Relaxed structures from a DFT study of the reaction C5H5* + H* → CpH (ligand's removal by adsorbed hydrogen; following CpH → C5H5* + H*) on bare Ta(110)

They can include metastable forms and reference structures, such as a clean host or a free molecule. Learned potentials proposed many of the starting structures, and made any amorphous part.

A slab (C5H6Ta64), relaxed in r2SCAN+rVV10 with the first 32 atoms held:
75
Lattice="11.4097 0 0 -3.8032 10.7572 0 0 0 22.5" pbc="T T F"
Ta 0.951 1.345 6
Ta 3.803 1.345 6
Ta 6.656 1.345 6
Ta 9.508 1.345 6
Ta 0 4.034 6
Ta 2.852 4.034 6
Ta 5.705 4.034 6
Ta 8.557 4.034 6
Ta -0.951 6.723 6
Ta 1.902 6.723 6
Ta 4.754 6.723 6
Ta 7.606 6.723 6
Ta -1.902 9.412 6
Ta 0.951 9.412 6
Ta 3.803 9.412 6
Ta 6.656 9.412 6
Ta 0 0 8.329
Ta 2.852 0 8.329
Ta 5.705 0 8.329
Ta 8.557 0 8.329
Ta -0.951 2.689 8.329
Ta 1.902 2.689 8.329
Ta 4.754 2.689 8.329
Ta 7.606 2.689 8.329
Ta -1.902 5.379 8.329
Ta 0.951 5.379 8.329
Ta 3.803 5.379 8.329
Ta 6.656 5.379 8.329
Ta -2.852 8.068 8.329
Ta 0 8.068 8.329
Ta 2.852 8.068 8.329
Ta 5.705 8.068 8.329
Ta 0.96 1.339 10.632
Ta 3.812 1.338 10.645
Ta 9.522 1.363 10.575
Ta 0.003 4.032 10.625
Ta 2.855 4.024 10.644
Ta 8.552 4.039 10.632
Ta -0.965 6.723 10.63
Ta 1.9 6.719 10.647
Ta 7.599 6.73 10.644
Ta -1.904 9.415 10.647
Ta 6.655 9.421 10.649
Ta 6.664 1.335 10.658
Ta 5.704 4.033 10.653
Ta 4.761 6.733 10.687
Ta 0.956 9.422 10.68
Ta 3.805 9.404 10.722
Ta 10.452 2.671 12.848
Ta -0.101 8.102 12.835
Ta 2.83 0.066 12.879
Ta 8.634 0.095 12.894
Ta 1.874 2.704 12.888
Ta 4.726 2.657 12.89
Ta 7.567 2.743 12.878
Ta 3.869 5.31 12.856
Ta -1.879 5.359 12.878
Ta 0.974 5.392 12.882
Ta 6.732 5.373 12.873
Ta 8.534 8.037 12.9
Ta -3.73 10.735 12.881
Ta 5.696 8.133 13.015
Ta 1.983 10.738 13.037
Ta 2.787 7.97 13.117
H 1.198 7.069 13.935
C 4.897 9.587 14.816
C 3.637 10.469 14.829
C 4.401 8.176 15.002
C 2.48 9.528 15.023
C 3 8.214 15.326
H 7.486 0.553 15.52
H 5.034 7.423 15.473
H 1.568 9.86 15.518
H 5.675 9.904 15.508
H 2.477 7.46 15.895

A slab (C5H6Ta64), relaxed in r2SCAN+rVV10 with the first 32 atoms held:
75
Lattice="11.4097 0 0 -3.8032 10.7572 0 0 0 22.5" pbc="T T F"
Ta 0.951 1.345 6
Ta 3.803 1.345 6
Ta 6.656 1.345 6
Ta 9.508 1.345 6
Ta 0 4.034 6
Ta 2.852 4.034 6
Ta 5.705 4.034 6
Ta 8.557 4.034 6
Ta -0.951 6.723 6
Ta 1.902 6.723 6
Ta 4.754 6.723 6
Ta 7.606 6.723 6
Ta -1.902 9.412 6
Ta 0.951 9.412 6
Ta 3.803 9.412 6
Ta 6.656 9.412 6
Ta 0 0 8.329
Ta 2.852 0 8.329
Ta 5.705 0 8.329
Ta 8.557 0 8.329
Ta -0.951 2.689 8.329
Ta 1.902 2.689 8.329
Ta 4.754 2.689 8.329
Ta 7.606 2.689 8.329
Ta -1.902 5.379 8.329
Ta 0.951 5.379 8.329
Ta 3.803 5.379 8.329
Ta 6.656 5.379 8.329
Ta -2.852 8.068 8.329
Ta 0 8.068 8.329
Ta 2.852 8.068 8.329
Ta 5.705 8.068 8.329
Ta 0.956 1.339 10.638
Ta 3.806 1.346 10.642
Ta 9.521 1.358 10.582
Ta 0.006 4.033 10.635
Ta 2.861 4.03 10.635
Ta 5.711 4.028 10.642
Ta 8.563 4.031 10.634
Ta -0.957 6.723 10.64
Ta 1.902 6.718 10.634
Ta 7.606 6.725 10.637
Ta 6.664 1.346 10.652
Ta 4.755 6.733 10.68
Ta -1.909 9.411 10.651
Ta 0.948 9.424 10.678
Ta 3.796 9.415 10.713
Ta 6.636 9.407 10.681
Ta 2.814 0.062 12.867
Ta 8.613 0.09 12.907
Ta 1.881 2.723 12.877
Ta 4.717 2.685 12.876
Ta 7.589 2.726 12.894
Ta 10.453 2.652 12.862
Ta -1.834 5.339 12.89
Ta 3.867 5.338 12.9
Ta 0.991 5.409 12.86
Ta 6.753 5.351 12.853
Ta 8.553 8.014 12.879
Ta -0.074 8.089 12.87
Ta -3.743 10.723 12.886
Ta 5.751 0.023 12.997
Ta 2.775 8.006 13.05
Ta 5.651 8.098 13.064
H 5.388 6.182 13.912
C 4.767 9.575 14.848
C 3.531 10.478 14.808
C 2.349 9.547 14.946
C 4.255 8.183 15.05
C 2.836 8.224 15.284
H 1.426 9.895 15.415
H 7.362 0.558 15.504
H 5.548 9.895 15.537
H 4.854 7.437 15.564
H 2.282 7.488 15.847

A slab (C5H6Ta64), relaxed in r2SCAN+rVV10 with the first 32 atoms held:
75
Lattice="11.4097 0 0 -3.8032 10.7572 0 0 0 22.5" pbc="T T F"
Ta 0.951 1.345 6
Ta 3.803 1.345 6
Ta 6.656 1.345 6
Ta 9.508 1.345 6
Ta 0 4.034 6
Ta 2.852 4.034 6
Ta 5.705 4.034 6
Ta 8.557 4.034 6
Ta -0.951 6.723 6
Ta 1.902 6.723 6
Ta 4.754 6.723 6
Ta 7.606 6.723 6
Ta -1.902 9.412 6
Ta 0.951 9.412 6
Ta 3.803 9.412 6
Ta 6.656 9.412 6
Ta 0 0 8.329
Ta 2.852 0 8.329
Ta 5.705 0 8.329
Ta 8.557 0 8.329
Ta -0.951 2.689 8.329
Ta 1.902 2.689 8.329
Ta 4.754 2.689 8.329
Ta 7.606 2.689 8.329
Ta -1.902 5.379 8.329
Ta 0.951 5.379 8.329
Ta 3.803 5.379 8.329
Ta 6.656 5.379 8.329
Ta -2.852 8.068 8.329
Ta 0 8.068 8.329
Ta 2.852 8.068 8.329
Ta 5.705 8.068 8.329
Ta 0.949 1.349 10.634
Ta 3.806 1.342 10.642
Ta 6.657 1.338 10.647
Ta 9.502 1.351 10.638
Ta -0.002 4.037 10.634
Ta 2.846 4.025 10.595
Ta 8.557 4.032 10.642
Ta -0.953 6.725 10.647
Ta -1.9 9.415 10.634
Ta 0.949 9.409 10.641
Ta 6.66 9.423 10.625
Ta 5.706 4.029 10.657
Ta 1.913 6.713 10.662
Ta 4.753 6.716 10.706
Ta 7.607 6.716 10.676
Ta 3.796 9.397 10.687
Ta 2.794 0.026 12.889
Ta 8.511 0.035 12.878
Ta 4.808 2.618 12.884
Ta -0.913 2.668 12.88
Ta 1.915 2.734 12.865
Ta 7.655 2.682 12.881
Ta -1.868 5.314 12.864
Ta 3.778 5.279 12.938
Ta 0.896 5.404 12.922
Ta -2.798 8.05 12.881
Ta -0.016 8.118 12.875
Ta 7.577 10.734 12.858
Ta 1.833 10.756 12.865
Ta 6.625 5.376 13.004
Ta 5.765 8.14 13.005
Ta 2.891 7.983 13.056
H 1.272 7.137 13.989
C 5.085 5.743 14.816
C 3.824 6.61 14.827
C 6.245 6.708 14.936
C 4.296 8.035 14.97
C 5.723 8.033 15.232
H 7.167 6.399 15.43
H 5.077 4.929 15.541
H 3.06 6.292 15.536
H 3.677 8.777 15.477
H 6.238 8.774 15.824
